DFT results

formula; system; functional; remark; isotropic hyperfine coupling constant of ¹⁷⁷Hf [MHz]; ¹⁷⁷Hf anisotropic hyperfine parameter b (A∥ = a + 2b) [MHz]
monoclinic HfO2; silicon replacing hafnium adjacent to carbon replacing oxygen, charge -1, spin 1/2, on the O site with 4 Hf at a mean 2.20 Å, about C1 symmetry, nucleus: Hf with 6 O at 2.03 to 2.26 Å and 1 C at 2.38 Å, 2.38 Å from the atom with the most spin; r2SCAN on HSE06 geometries; "this charge is never the stable one; the isotropic part lacks core polarization"; 81.9; 9.77